First-principles data

amorphous InGaZnO4 with a low mass density of 4.75 g cm⁻³, O atom (neighbours Zn at 2.05 Å (which has 4 O), In at 2.17 Å (5 O), In at 2.19 Å (3 O), In at 2.30 Å (6 O); 2.94 Å from the defect) at an O vacancy (charge 0; the missing O was bonded to 2 In and 1 Zn; nearest metals In at 1.8 Å, Zn at 2.2 Å, In at 2.5 Å, Ga at 3.3 Å and In at 3.6 Å) by HSE06 on r²SCAN geometries (remark: such values missed their lab check; a learned potential made the glass; includes a lasting rearrangement of the glass) → quadrupole coupling C_Q of ¹⁷O -2.76 MHz, field-gradient asymmetry η 0.46
amorphous indium gallium zinc oxide with an atomic ratio of In:Ga:Zn = 2:1:1, O atom (bonded to 2 In, 1 Ga and 1 Zn at 1.90 to 2.32 Å), defect-free, melt-quenched sample 2 by r²SCAN with semicore states (remark: such values missed their lab check; a learned potential made the glass) → quadrupole coupling C_Q of ¹⁷O -2.07 MHz
amorphous indium gallium zinc oxide with an atomic ratio of In:Ga:Zn = 1:1:2, O atom (bonded to 1 In, 1 Ga and 3 Zn; to 1 In, 1 Ga and 2 Zn without the defect; 3.93 Å from the defect) at an O vacancy (charge 0; the missing O was bonded to 1 In, 1 Ga and 2 Zn; nearest metals Zn at 1.6 Å, In at 1.9 Å, Zn at 2.3 Å, Ga at 2.5 Å and Zn at 3.2 Å) by r2SCAN meta-GGA (remark: such values missed their lab check; a learned potential made the glass; it may ionize in a larger cell; includes a lasting rearrangement of the glass) → quadrupole coupling C_Q of ¹⁷O -1.86 MHz, field-gradient asymmetry η 0.45
amorphous In-Zn mixed oxide with a molar In-to-Zn ratio of 1:1, O atom (bonded to 2 In and 2 Zn at 1.96 to 2.37 Å), defect-free, melt-quenched sample 2 by r2SCAN meta-GGA (remark: such values missed their lab check; a learned potential made the glass) → quadrupole coupling C_Q of ¹⁷O 2.59 MHz, field-gradient asymmetry η 0.64
amorphous indium gallium zinc oxide with an atomic ratio of In:Ga:Zn = 4:1:1, O atom (bonded to 3 In and 1 Ga; 3.79 Å from the defect) at an O vacancy (charge +2; the missing O was bonded to 2 In and 2 Ga; nearest metals Ga at 2.2 Å, In at 2.3 Å, In at 2.5 Å, Ga at 2.8 Å and Zn at 3.3 Å) by LAK on r²SCAN geometries (remark: such values missed their lab check; a learned potential made the glass; includes a lasting rearrangement of the glass) → quadrupole coupling C_Q of ¹⁷O -2.13 MHz
amorphous indium gallium zinc oxide with an atomic ratio of In:Ga:Zn = 1:3:2, O atom (bonded to 1 In and 2 Zn at 1.92 to 2.01 Å), defect-free, melt-quenched sample 1 by r²SCAN with semicore states (remark: such values missed their lab check; a learned potential made the glass) → quadrupole coupling C_Q of ¹⁷O 5.27 MHz
amorphous In-Ga-Zn oxide (In:Ga:Zn = 2:2:1), O atom (bonded to 2 In and 1 Ga; 3.64 Å from the defect) at interstitial H (charge +1; as a hydroxyl; nearest metals Zn at 2.4 Å, In at 2.6 Å, In at 2.7 Å, Zn at 2.8 Å and Ga at 2.9 Å) by LAK on r²SCAN geometries (remark: such values missed their lab check; a learned potential made the glass) → quadrupole coupling C_Q of ¹⁷O 3.76 MHz